DFT results

Zn5Se2Te3 in R3m by PET-OMAD-S (machine-learned potential) (remark: without LO-TO splitting) → maximum zone-center phonon frequency (no LO-TO splitting) 228 cm^-1
monoclinic Cd1 Mg2 S4 Zn1 in #6, in the unit cell of Mg2CdZnSe4 by PBE (remark: without LO-TO splitting) → maximum zone-center phonon frequency (no LO-TO splitting) 271 cm^-1
marcasite-type FeP2 in #58 by PBEsol (remark: without LO-TO splitting) → maximum zone-center phonon frequency (no LO-TO splitting) 493 cm^-1
Cd1 F2, 2D form, uniaxial ε = +0.8% along the shortest lattice translation by PBE (remark: without LO-TO splitting) → maximum zone-center phonon frequency (no LO-TO splitting) 305 cm^-1
antifluorite Rb2Te in #225 by PBE (remark: without LO-TO splitting) → maximum zone-center phonon frequency (no LO-TO splitting) 78 cm^-1
orthorhombic Al4 As1 P3 in #38 by PBE (remark: without LO-TO splitting) → maximum zone-center phonon frequency (no LO-TO splitting) 418 cm^-1
Al2AsSb in P-4m2, +2% biaxial strain in the (001) plane, other dimensions held by PBE (remark: without LO-TO splitting) → maximum zone-center phonon frequency (no LO-TO splitting) 332 cm^-1
rhombohedral Ni1 Ru1 Si2 Zr2 in #166 by PET-OMat-S (machine-learned potential) (remark: without LO-TO splitting) → maximum zone-center phonon frequency (no LO-TO splitting) 287 cm^-1
tetragonal PbTiO3 in P4mm, +1.6% uniaxial strain along [110] by r2SCAN (remark: without LO-TO splitting) → maximum zone-center phonon frequency (no LO-TO splitting) 673 cm^-1 [observed: unstrained PbTiO3 (tetragonal, P4mm): highest zone-centre phonon = 794 cm⁻¹ (single crystal, A1(LO3) mode, Raman)]
ZnSnO2 in P4mm by MACE-MPA-0+D3(BJ) (machine-learned potential) (remark: without LO-TO splitting) → maximum zone-center phonon frequency (no LO-TO splitting) 532 cm^-1
SnMgS2 in P4mm by rev-vdW-DF2 (remark: without LO-TO splitting) → maximum zone-center phonon frequency (no LO-TO splitting) 366 cm^-1
rhombohedral Ga1 In1 Sb2 in #166 by PET-MAD-S 1.6 (machine-learned potential) (remark: without LO-TO splitting) → maximum zone-center phonon frequency (no LO-TO splitting) 117 cm^-1